{"compound": "Cr8InTa3", "space_group": "P3m1, #156", "method": "DFT (r2SCAN)", "calculated E_gap with SO coupling [eV]": 0.00}